Task: estimate the r2SCAN+rVV10 result for N2H4 adsorbed on the clean Mo(110) surface (molecular adsorbate, areal density 0.89 nm⁻²).
Answer: closest bonding distance of adsorbate N to surface Mo 2.29 angstrom, maximum change in N–N bond length upon adsorption 0.025 angstrom and largest adsorption-induced change in N-H bond length 0.009 angstrom

Q: What does DD-RSH-CAM give for the tungsten interstitial in zinc-blende indium monoarsenide (remark: this charge state isn't settled)?
A: The shortest W–As separation, defect charge +3 is 2.53 angstrom and the shortest W–As separation, defect charge +1 is 2.59 angstrom.

Task: estimate the a collision-limit estimate on r2SCAN-D4//PBE0-D3(BJ) result for the gas-phase reaction HfH(OMe)3 → Hf(OMe)3 + H (remark: not checked against measurements).
Answer: log₁₀ of the upper-bound high-pressure-limit rate coefficient in s⁻¹ at 200 °C -17.1, log₁₀ of the upper-bound high-pressure-limit rate coefficient in s⁻¹ at 300 °C -10.9 and log₁₀ of the upper-bound high-pressure-limit rate coefficient in s⁻¹ at 400 °C -6.6

Q: What does HSE06 ΔSCF on r2SCAN+rVV10 geometries give for a surface O atom (bonded to H and Zn, and to Zr of the adsorbate; donating an H bond to O; 0.5 Å above the adsorbate-free surface's top heavy atom) beside the adsorbed product of the step O-H* + Zr(NMe2)4 → O-Zr(NMe2)3* + HNMe2 on hydroxylated wurtzite ZnO(0001), with 5.6 bridging OH per nm² (coverage 0.92 per nm²) (remark: its lab check passed, but had no case like this; the slab has an unscreened polarization field; the slab's own field lowers the top's lines by roughly 0.2 eV against the substrate's; the product may have lower forms)?
A: The binding energy Eb of the oxygen 1s level with respect to the vacuum level of the surface without adsorbates (calibrated to one measured line) is 534.15 eV and the O 1s relative binding energy (substrate line set to zero) is 1.04 eV.

Q: What does ωB97M-V//ωB97X-D3(BJ) give for the gas-phase dissociation Se(NMe2)(OH)⁺ → Se(NMe2)⁺ + OH (remark: not checked against measurements)?
A: The ΔE_diss(0 K) is 2.57 eV.

Q: What does PBEsol on r2SCAN+rVV10 geometries give for a missing O atom at the (110) 180° domain wall of ferroelectric orthorhombic Hf0.5Zr0.5O2 (space group Pca2₁) (with the tetragonal pattern reversed and the polar layers in register, cations ordered in planes that alternate along c, charge +2, defect at (0.25, 0.25, 0.25) of the non-polar parent's cell, 4-fold O site, one defect per 74 Å² of wall, wall moving with oxygen crossing the cation plane) (remark: not checked against measurements; depends on the cell's width; a lower path may be missing; uncorrected for its images' field, which can attract the wall)?
A: The domain-wall step barrier through the defect, easier direction is 0.498 eV, the energy barrier for the DW to step through the point defect, hard direction of motion is 0.513 eV, the overall activation energy for the domain wall to cross the defect, easier direction is 0.498 eV and the maximum cumulative energy rise as the domain wall passes the defect, harder direction is 0.513 eV.

Task: estimate the r2SCAN+rVV10 result for the reaction Al-O + HF → Al-F + H-O of one molecule with one Al-O bond in amorphous phase of Al2SiO5 (for one 1.8 Å Al–O linkage taken as typical, its attacked Al starting with 4 bonds to O and its outgoing O with 3 to Al at 123° and 127° to the linkage, once the molecule has reacted) (remark: a learned potential made the glass; other bonds change too; the molecule falls apart with no barrier; the attacked bond doesn't fully break).
Answer: atoms-in-molecules (AIM) charge on the Al undergoing attack 2.53 e, net Bader charge on the departing O -1.56 e, Bader effective charge of the F atom originating from the molecule -0.90 e and Bader charge on the transferred H atom 0.66 e

Q: What does HSE06 on r2SCAN geometries give for an O atom (neighbours Ga at 1.84 Å (which has 3 O), Ga at 1.87 Å (4 O), Zn at 1.91 Å (4 O); 2.87 Å from the defect) at an O vacancy (charge +1; the missing O was bonded to 2 Ga and 1 Zn; nearest metals Ga at 1.7 Å, Ga at 1.8 Å, Zn at 2.2 Å, Zn at 3.0 Å and Ga at 3.0 Å) in a-GaZnO (Ga:Zn = 2:1) (remark: a learned potential made the glass; this form is never the stable one in HSE06)?
A: The s-projected atomic spin population (PAW sphere) is 0.004 electrons and the np↑ − np↓ within the atomic PAW sphere is 0.045 electrons.

Q: What does RPBE give for a single tantalum atom on the (111) face of aluminum (remark: the same calculation in r2SCAN+rVV10 missed its lab check on barriers)?
A: The lowest-barrier direction's hop activation energy is 0.164 eV and the activation energy for adatom exchange with a surface atom is 0.462 eV.

Task: estimate the r²SCAN result for wurtzite GaN with Zn on 4.17% of the cation sites and Ta on 2.08% of the cation sites (stress-free, one quasi-random Ga45Zn2TaN48 cell, lowest unconstrained path found for polarization reversal in 48 formula units) (remark: not checked against measurements).
Answer: polarisation switching barrier 110.2 meV per formula unit

Task: estimate the vdW-DF2 result for tetrakis(dimethylamido)hafnium adsorbed on bare Ta(110) (molecular adsorbate, areal density 0.81 nm⁻²) (remark: the same calculation in r2SCAN+rVV10 missed its lab check).
Answer: adsorbate binding energy Eb (more negative = stronger binding) -1.67 eV

Q: What does B2GP-PLYP-D3(BJ)//ωB97X-D3(BJ) give for the gas-phase dissociative electron attachment e⁻ + SnMe3(CH2SiMe3) → SnMe2(CH2SiMe3)⁻ + CH3 (remark: not checked against measurements)?
A: The reaction threshold energy from thermochemistry at 0 K is 1.16 eV.

Q: What does HSE06-D3//r2SCAN+rVV10 give for HCOOH adsorbed on bare α-Al2O3(0001) (coverage 0.73 per nm², intact) (remark: at best metastable, as a reacted form is lower in r2SCAN+rVV10)?
A: The adsorbate binding energy Eb (more negative = stronger binding) is -1.53 eV.

Q: What does B2GP-PLYP-D3(BJ)//ωB97X-D3(BJ) give for the gas-phase dissociative ionization e⁻ + ZnCl(dmae) → Zn(dmae) + Cl⁺ + 2 e⁻ (dmae: 2-dimethylaminoethoxo) (remark: not checked against measurements)?
A: The reaction threshold energy from thermochemistry at 0 K is 17.55 eV.

Q: What does GGA-PBEsol give for the type A step (close-packed edge, {100}-type riser) between (111) terraces of nickel disilicide (NiSi2) (fluorite phase, monolayer step from vicinal (335), unreconstructed 12.1 Å terraces topped by an intact Si-Ni-Si triple layer, edge termination ranked second in stability by PBEsol at the middle of the chemical potential range, its most undercoordinated atom Si with 5 neighbors, 1 extra Si per repeat unit beyond bulk and terraces) (remark: rough, as it depends on the slab's thickness; such dipoles came out smaller than the few measured ones)?
A: The step dipole per period along the edge (positive values lower the work function) is -0.100 D.

Q: What does PW6B95-D3(BJ)//ωB97X-D3(BJ) give for NbBr5 + SiH4 → Nb(SiH3)Br4 + HBr (silylation, gas phase) (remark: not checked against measurements)?
A: The singlet TS enthalpy relative to isolated reactants (T = 298 K) is 101.8 kJ mol⁻¹.